Calculations on hexagonal LiBeAs(11-20) in P63mc, No. 186 (5.8 Å thick layer) with PBEsol+D3(BJ) (remark: doubtful: it includes the strain energy of another functional's geometry) yield a surface formation energy of 1.50 J m-2. Calculations on monoclinic Ge3Se4(1 1 0) in C2/m, No. 12 (3.6 Å thick layer) with PET-OMAD-S (machine-learned potential) yield a surface formation energy of 0.31 J m-2. Calculations on tetragonal Nb4Mo(1 0 1) in I4/m, No. 87 (8.8 Å thick layer) with PBEsol yield a workfunction of 3.69 eV. With r2SCAN+rVV10, we obtain for Ta3ReSe8 in Imm2 a N(E) within ~0.4 eV of EF of 0.364 states/eV per atom. With HSE06, we obtain for orthorhombic Sc2Co2Zn(1 0 0) in Immm, No. 71 (5.9 Å thick layer) a computed bandgap energy of 0.00 eV. Calculations on monoclinic Ti2Nb2CN3(0 1 0) in C2/m, No. 12 (6.1 Å thick layer) with HSEsol (remark: doubtful: it includes the strain energy of another functional's geometry) yield a surface formation energy of 3.10 J m-2. Calculations on a neutral Ta vacancy in a sheet of TaOI2 (32-atom cell) with HISS (remark: doubtful) yield an ionization potential of 5.58 eV. With LDA+U, we obtain for orthorhombic CdNiF4(0 1 0) in Cmmm, No. 65 (10.4 Å thick layer) a magnetic moment per atom of 0.33 Bohr magnetons per atom. Calculations on monoclinic Ag2ZnIn2S5 in Cm, No. 8 with r²SCAN yield a shortest interatomic contact of 2.281 angstrom. With r²SCAN, we obtain for Te replacing P (next to 4 Al) in trigonal GaAl5N3P3 in P3m1, No. 156 (1/12 substitution) a lattice parameter along the a axis of 3.508 angstrom, a lattice parameter c of 17.19 angstrom, a mean dopant–neighbour distance over the 4 closest atoms of 2.562 angstrom and a relative change in mean atomic volume of 2.025 %. With TASK, we obtain for orthorhombic Mn2Co3Si in Cmmm, No. 65 a N(E) within ~0.4 eV of EF of 0.614 states/eV per atom, a spin polarization near the Fermi level of -14.61 % and a maximum local spin moment of 3.615 μ_B. Calculations on hexagonal Pd2Bi(10-10) in P-62m, No. 189 (13.3 Å thick layer) with HSE06 yield a N(E) within ~0.2 eV of EF of 0.372 states/eV per atom. With MACE-MPA-0 (machine-learned potential), we obtain for a neutral Hg vacancy in CsRbHgSn in Amm2 (32-atom cell, from the pure elements) a formation energy of 0.84 eV. Calculations on Li replacing Al in L12 trinickel aluminide (1/8 substitution) with r²SCAN yield a N(E) within ~0.4 eV of EF of 0.643 states/eV per atom, a spin polarization near the Fermi level of -50.84 %, a net μ_spin per cell of 8.255 μ_B and a maximum local spin moment of 0.421 μ_B. Calculations on a neutral H interstitial in Ba2CoGe2O7 in P-421m (24-atom cell, from the pure elements) with r²SCAN yield a formation energy of 1.68 eV. With r²SCAN, we obtain for Sb replacing Ta in cubic Ba2TaRuO6 in Fm-3m, No. 225 (1/4 substitution) a lattice parameter along the a axis of 8.116 angstrom, a mean dopant–neighbour distance over the 6 closest atoms of 1.970 angstrom and a relative change in mean atomic volume of 0.313 %. With PBEsol, we obtain for Al substituting for Ga (next to 1 As and 3 Sb) in In5Ga2AsSb6 in Cm (1 in 6) a ΔE_sub of -0.05 eV. Calculations on Si replacing As in gasparite-(La) (lanthanum orthoarsenate) (1/4 substitution) with r2SCAN+D3(BJ) (remark: doubtful: it includes the strain energy of another functional's geometry) yield a ΔE_sub of -2.18 eV. With PBEsol, we obtain for P substituting for Ge (site 1 of 3) in Ge3Si3C4 in Imm2 (1 in 15) (remark: doubtful: it relaxed to a cell whose proportions differ from the given one's by over 8%) a N(E) within ~0.4 eV of EF of 0.198 states/eV per atom. With OFR2, we obtain for Mn replacing Ni in cubic Ba2NiBiO6 in Fm-3m, No. 225 (1/4 substitution) (remark: doubtful: it includes the strain energy of another functional's geometry) a ΔE_sub of -3.49 eV. With PBEsol+DMFT, we obtain for a neutral Se vacancy (site 6 of 7) in V2Pt2SSe7 in Pm (24-atom cell) a max. long-lived d moment (PM state) of 1.029 μ_B and an instantaneous d-shell moment (maximum over sites) of 1.989 μ_B. Calculations on a neutral vacant Zn site in tetragonal YRuZn2 in I4/mmm, No. 139 (supercell of 32 atoms) with PBEsol yield a N(E) within ~0.4 eV of EF of 0.389 states/eV per atom. Calculations on a neutral vacant Ga site in rhombohedral YPt4GaAl2 in R-3m, No. 166 (supercell of 32 atoms) with r2SCAN+D3(BJ)-ATM yield a N(E) within ~0.4 eV of EF of 0.315 states/eV per atom. Calculations on rhombohedral Li2MgCoF6 in R3, No. 146 with MACE-MPA-0 (machine-learned potential) yield an isotropic shear modulus μ (Hill approximation) of 37.99 GPa, an E_Hill of 95.25 GPa, an elastic stiffness c11 of 117.4 GPa, an elastic stiffness c12 of 38.77 GPa, an elastic stiffness c13 of 39.03 GPa and an elastic stiffness c33 of 111.8 GPa. With r²SCAN, we obtain for a neutral vacant Rh site (site 1 of 4) in tetragonal Nb2Rh9Zn in P4/mmm, No. 123 (48-site supercell, all Δμ = 0 relative to the elemental phases) a formation energy of 2.09 eV. Calculations on cubic Na2PdH6(1 1 1) in Fm-3m, No. 225 (16.7 Å thick layer) with r²SCAN yield a conduction band minimum below the vacuum level of 2.55 eV. Calculations on a neutral C vacancy (site 3 of 7) in Hf4Zr4C7N in Cm (48-atom cell, from the pure elements) with r²SCAN yield a formation energy of 2.07 eV. With HSE06, we obtain for wurtzite magnesium selenide a computed largest eigenvalue gap in the neighborhood of the Fermi level of 3.615 eV and a computed energy gap between occupied and unoccupied states of 3.615 eV. Measurements on MgSe (zinc blende, F-43m) find a band gap of 4.05 eV (300 K). With MACE-MPA-0 (machine-learned potential), we obtain for Mn2FeGa in F-43m (remark: without LO-TO splitting) a top zone-centre optical mode of 240 cm-1. With r2SCAN+SOC, we obtain for Sn replacing Si (site 2 of 3) in tetragonal Y2RuIr3Si4 in P-4m2, No. 115 (1/16 substitution) (remark: doubtful: it includes the strain energy of another functional's geometry) a ΔE_sub of 1.65 eV. Calculations on rhombohedral La2NiCuO6(11-20) in R-3, No. 148 (5.4 Å thick layer) with HSE06 yield a magnetic moment per atom of 0.10 Bohr magnetons per atom. Calculations on orthorhombic Nb4ZnC2As in Amm2, No. 38 with MACE-MPA-0 (machine-learned potential) yield a cell volume per atom of 14.7 Å3/atom.